Calculated properties

CrRu2Ir in Cmcm by DFT-r2SCAN → net spin moment 0.20 μB per atom
Rh$_{3}$TaGe in #65 by DFT-r2SCAN → heat of formation -0.50 eV per atom
Sc$_{2}$LiS$_{3}$ in #164, (10-12)-oriented surface by DFT-r2SCAN → vacuum work function 3.32 eV
CrNi$_{2}$O$_{5}$ in #141 by DFT-HSE06 → heat of formation -1.40 eV per atom
Ni4Si3B in Pm, (011) surface, no spin by DFT-r2SCAN → surface formation energy 1.50 J/m^2
IrKO$_{4}$ in #141 by DFT-r2SCAN → heat of formation -0.88 eV per atom
MoFeC in Pna21 by DFT-r2SCAN → net spin moment 0.00 μB per atom
Fe$_{3}$CrAs$_{3}$ in #63 by r2SCAN+rVV10 → heat of formation -0.08 eV per atom
Ti3Pt4Sb4 in I-42m by HSE06 with spin-orbit coupling → theoretical band-gap energy 1.38 eV
GaLaO$_{3}$ in #148, non-spin-polarized by DFT-r2SCAN → heat of formation -2.74 eV per atom
RuMn$_{3}$N in #115 by DFT-PBEsol (remark: the magnetic order is undecided) → maximum on-site magnetic moment 1.68 μB, magnetisation μ$_{0M}$ 0.00 T, abs(P(E$_{F}$)) 0.00 %, ferromagnetic stabilization energy relative to the lowest competing magnetic order -69 meV per magnetic atom
ZrScO$_{2}$ in #166 by DFT-r2SCAN → modulus of elasticity in shear 70 GPa, E-modulus 183 GPa
MgGa2TiO6 in Pna21 by DFT-r2SCAN → theoretical density 4.88 g/cc, E$_{compound}$ − E$_{competing}$ phases 10 meV/atom, cohesive energy 5.57 eV per atom
Hf(CO3)2 in Pbcn, no spin by r2SCAN+rVV10 → theoretical band-gap energy 3.74 eV
Ti4VN4 in I4/m by DFT-r2SCAN → heat of formation -1.72 eV per atom
spinel Zn$_{2}$SiO$_{4}$ by DFT-HSE06 → heat of formation -2.04 eV per atom; vs experiment: Zn2SiO4 (R-3): formation enthalpy = -1636.7 kJ/mol (298 K)
FeSc in #166 by DFT-r2SCAN → theoretical density 4.93 g/cc, E$_{compound}$ − E$_{competing}$ phases 42 meV/atom, cohesive energy 4.43 eV per atom, DOS at E$_{F}$ 0.94 per eV per atom
Cd$_{2}$Hg in #139 by DFT-r2SCAN → net spin moment 0.00 μB per atom
CuAg$_{2}$SeO$_{4}$ in #69 by r2SCAN+rVV10 → V/N 13.4 Å3/atom
Hf$_{3}$Eu$_{3}$Sb$_{4}$ in #187 by DFT-r2SCAN → V/N 30.5 Å3/atom
CuIr2O6 in C2/m by r2SCAN+U+rVV10 → net spin moment 0.00 μB per atom
YMoAlC in Pnma by DFT-r2SCAN → heat of formation -0.46 eV per atom
Ca$_{4}$SrSi$_{2}$ in #139 by DFT-r2SCAN → V/N 34.3 Å3/atom
FePTe in P21/c, (001) surface, no spin by DFT-r2SCAN → surface formation energy 1.12 J/m^2